Computed values

Hf4NS (No. 187), (0001) face by r2SCAN => work function 5.19 eV
LiRh (P-6m2) by r2SCAN => D_calc 6.93 g/cm³, E_hull (compound itself excluded from the hull) -27 meV atom⁻¹, crystal binding energy relative to isolated atoms 3.67 eV/atom, N(E_F) 0.38 per eV per atom
BaIr2P2 (No. 139) by PBE => D_calc 9.60 g/cm³, E_hull (compound itself excluded from the hull) -65 meV atom⁻¹, crystal binding energy relative to isolated atoms 5.57 eV/atom, N(E_F) 0.53 per eV per atom
0.66-µm-thick Al3InP4 layer doped at 1 × 10¹⁵ cm⁻³ by PBEsol => energy relative to the constituent binaries 8.6 meV atom⁻¹
BaSi2O5 (No. 31), face: (0 1 0) by r2SCAN, with faces that PET-OMat relaxed and DFT didn't => formation energy of a 5 nm nanoparticle (slabs relaxed with an MLIP only) -3.068 eV/atom
MgIr2Se4 (No. 227) by r2SCAN => D_calc 7.97 g/cm³, E_hull (compound itself excluded from the hull) 50 meV atom⁻¹, crystal binding energy relative to isolated atoms 4.36 eV/atom
Pt2Ag4Au3 (No. 164) by r2SCAN+rVV10 => volume per atom 16.5 A^3/atom
GaAs, doped with 10^17.05 cm⁻³ Be, grown at 800 °C with anion share 0.7 by VASP (PBEsol with hybrid band edges) => log10 hole carrier concentration (cm-3) 17.02, acceptor depth 0.0202 eV, log10 dopant solubility [cm^-3] 20.27, chemical-potential supersaturation -1.36 eV
TlThSbO6 (No. 149) by r2SCAN+rVV10 => electron density-of-states effective mass 0.50 m0, lightest principal electron mass 0.50 m0, heaviest principal electron mass 0.54 m0, energy of the next band above the CBM at the same k-point, relative to the CBM 2.13 eV, density of states effective mass of holes m_dh 7.58 m0, minimum eigenvalue of the hole effective-mass tensor 2.74 m0
RbLiY2O4 (R3m) by r2SCAN => D_calc 4.56 g/cm³, E_hull (compound itself excluded from the hull) 57 meV atom⁻¹, crystal binding energy relative to isolated atoms 5.76 eV/atom
Li2SnS3 (Imm2) by an optimally tuned hybrid with spin-orbit coupling => computed bandgap energy 3.50 eV [lab value: Li2SnS3 (monoclinic, C2/c): band gap 2.38 eV]
Li2SO4 (Cmcm) by PET-MAD corrected by r2SCAN, by classical dynamics => log₁₀ of the 600 K Li ionic conductivity σ (Li vacancy fraction 2%, may be an upper limit) -1.09 log₁₀ of S/cm
Cu: the Cu(100) surface with 1 Cu and 2 Si added, structure f45df7 by r2SCAN => energy change from the start -0.19 eV
HgSnCl6 (No. 148), (0001) face, another cut of the same face by r2SCAN+rVV10 (remark: may be polar) => surface energy γ 0.65 J m-2
K2PtF6 (No. 62), start: r²SCAN by GW (G0W0@r2SCAN) => computed bandgap energy 7.29 eV
HfRu (B2) at ruthenium richness 0.75 by Quantum ESPRESSO (PBE, unrelaxed) => {100} area fraction 3.99 %, fraction of the surface made up of the dominant crystal faces 73.9 %, average work function 4.27 eV
BeB2C2 (No. 59), (100) face by r2SCAN+rVV10 => ionisation energy 3.73 eV
Na2MgCl4 (No. 55) by r2SCAN+rVV10 => formation enthalpy -2.18 eV/atom
Lu3HfCN3 (R3m), (01-18) surface by r2SCAN => surface energy γ 1.42 J m-2
Pb3Mg4TiO12 (R3) by r2SCAN => volume per atom 11.6 A^3/atom
AlOF (No. 70) by r2SCAN => modulus of rigidity 129 GPa, Young modulus 322 GPa
Tl2SnO3 (No. 12) by vdW-DF-cx => formation enthalpy -1.04 eV/atom
O_3c vacancy with Ta and Sr neighbors in HfO2 under Δμ(O) = −2 eV by our DFT code (r2SCAN, Freysoldt) => thermal depth of the first trapped electron 1.47 eV, photoionization energy of the first trapped electron 2.70 eV, effective correlation energy U_eff 0.422 eV, binding energy 2.22 eV
Pd(111) at +1% strain, 150 °C by RPBE => d-band center ε_d -1.68 eV, lowest energy of exchange with the subsurface layer 0.00 eV